Compound; Case; Method; Remark; Result
clean ruthenium (0001) surface; "tricarbonyl(trimethylenemethane)ruthenium adsorbed on a full inhibitor layer of benzenethiol (bound by PhSH → C6H5* + S* + ½ H2; 1.9 per nm²), surface cell area 1.57 nm²"; transition-state theory on optB88-vdW//r2SCAN+rVV10; "not checked against measurements; it binds more strongly between the inhibitors; rates may be too high at low temperature; with estimated vibrations"; "Arrhenius activation energy of molecular desorption (250 °C) 0.60 eV; log10 of the rate constant of molecular desorption in s⁻¹ (150 °C) 10.4; log10 of the rate constant of molecular desorption in s⁻¹ (250 °C) 11.8; log10 of the rate constant of molecular desorption in s⁻¹ (350 °C) 12.7"
a-Al2O3 slab with 7.2 surface OH per nm²; "trimethylaluminium adsorbed on a full inhibitor layer of (dimethylamino)trimethylsilane (bound by SiMe3(NMe2) + H* → SiC3H9* + C2H7N; 2.7 per nm²), surface cell area 1.11 nm²"; transition-state theory on ωB97M-V//r2SCAN+rVV10; "not checked against measurements; one patch of a glass that a learned potential made; the slab has a lower form; with estimated vibrations"; "Arrhenius activation energy of molecular desorption (250 °C) 1.00 eV; log10 of the rate constant of molecular desorption in s⁻¹ (150 °C) 7.6; log10 of the rate constant of molecular desorption in s⁻¹ (250 °C) 9.9; log10 of the rate constant of molecular desorption in s⁻¹ (350 °C) 11.5"
amorphous Si3N4 with surface densities of 4.3 NH2 and 4.3 NH per nm²; "(ethylcyclopentadienyl)(pyrrolyl)ruthenium adsorbed on a full inhibitor layer of acetic acid (bound by AcOH + NH2* → C2H3O2* + NH3; 4.3 per nm²), less one molecule per cell,, surface cell area 1.16 nm²"; transition-state theory on r2SCAN+rVV10; "not checked against measurements; one patch of a glass that a learned potential made; the slab has a lower form; with estimated vibrations"; "Arrhenius activation energy of molecular desorption (250 °C) 0.94 eV; log10 of the prefactor of molecular desorption in s⁻¹ (250 °C) 18.0; log10 of the rate constant of molecular desorption in s⁻¹ (150 °C) 6.8; log10 of the rate constant of molecular desorption in s⁻¹ (250 °C) 8.9; log10 of the rate constant of molecular desorption in s⁻¹ (350 °C) 10.4"
methyl-terminated amorphous SiO2 with residual OH (2.8 Si-CH3 and 1.4 OH per nm²), a model of SiOCH; RuO4 adsorbed, surface cell area 1.45 nm²; transition-state theory on r2SCAN+rVV10; "not checked against measurements; a lower, reacted state exists; one patch of a glass that a learned potential made; the slab may have a lower form"; "Arrhenius activation energy of molecular desorption (250 °C) 0.49 eV; log10 of the prefactor of molecular desorption in s⁻¹ (250 °C) 15.4; log10 of the rate constant of molecular desorption in s⁻¹ (150 °C) 9.5; log10 of the rate constant of molecular desorption in s⁻¹ (250 °C) 10.7; log10 of the rate constant of molecular desorption in s⁻¹ (350 °C) 11.4; log10 of the rate constant of molecular desorption in s⁻¹ (450 °C) 11.9"
clean tungsten (110) surface; "MoOCl4 adsorbed on a full inhibitor layer of aniline (bound by aniline → C6H6N* + ½ H2; 2.0 per nm²), less one molecule per cell,, surface cell area 1.48 nm²"; transition-state theory on r2SCAN+rVV10; "not checked against measurements; with estimated vibrations"; "Arrhenius activation energy of molecular desorption (400 °C) 6.79 eV; log10 of the prefactor of molecular desorption in s⁻¹ (400 °C) 18.0; log10 of the rate constant of molecular desorption in s⁻¹ (250 °C) -47.5; log10 of the rate constant of molecular desorption in s⁻¹ (400 °C) -32.9; log10 of the rate constant of molecular desorption in s⁻¹ (550 °C) -23.7"
NH-covered TiN(111) with one group on every site that the next nitrogen layer would occupy; HfCl4 adsorbed, surface cell area 0.93 nm²; transition-state theory on optB88-vdW//r2SCAN+rVV10; not checked against measurements; "Arrhenius activation energy of molecular desorption (250 °C) 1.33 eV; log10 of the rate constant of molecular desorption in s⁻¹ (150 °C) 1.9; log10 of the rate constant of molecular desorption in s⁻¹ (250 °C) 5.0; log10 of the rate constant of molecular desorption in s⁻¹ (350 °C) 7.0; log10 of the rate constant of molecular desorption in s⁻¹ (450 °C) 8.4"
a-HfO2 slab with 6.7 surface OH per nm²; tricarbonyl(2,3-dimethylbutadiene)ruthenium adsorbed, surface cell area 1.19 nm²; transition-state theory on optB88-vdW//r2SCAN+rVV10; "not checked against measurements; one patch of a glass that a learned potential made"; "Arrhenius activation energy of molecular desorption (250 °C) 1.08 eV; log10 of the rate constant of molecular desorption in s⁻¹ (150 °C) 5.4; log10 of the rate constant of molecular desorption in s⁻¹ (250 °C) 7.9; log10 of the rate constant of molecular desorption in s⁻¹ (350 °C) 9.6; log10 of the rate constant of molecular desorption in s⁻¹ (450 °C) 10.7"
a-TiO2 slab with 4.1 surface OH per nm²; "tricarbonyl(trimethylenemethane)ruthenium adsorbed on a full inhibitor layer of butylphosphonic acid (bound by BuPO3H2 + OH* → PC4H10O3* + H2O; 3.4 per nm²), surface cell area 1.46 nm²"; transition-state theory on rev-vdW-DF2//r2SCAN+rVV10; "not checked against measurements; one patch of a glass that a learned potential made; with estimated vibrations"; "Arrhenius activation energy of molecular desorption (250 °C) 0.54 eV; log10 of the rate constant of molecular desorption in s⁻¹ (150 °C) 11.2; log10 of the rate constant of molecular desorption in s⁻¹ (250 °C) 12.4"
bare Cu(111); "isopropoxodimethylaluminium adsorbed on a full inhibitor layer of acetic acid (bound by AcOH → C2H3O2* + ½ H2; 6.7 per nm²), 1.48 nm² cell"; transition-state theory on r2SCAN+rVV10; "not checked against measurements; the inhibitors move aside, over an unknown barrier; with estimated vibrations"; "Arrhenius activation energy of molecular desorption (250 °C) 0.78 eV; log10 of the prefactor of molecular desorption in s⁻¹ (250 °C) 18.8; log10 of the rate constant of molecular desorption in s⁻¹ (150 °C) 9.5; log10 of the rate constant of molecular desorption in s⁻¹ (250 °C) 11.3; log10 of the rate constant of molecular desorption in s⁻¹ (350 °C) 12.5"